compound	space group	functional	bulk modulus K [GPa]
Hf2Pb	P63/mmc, hexagonal	DFT (r2SCAN)	112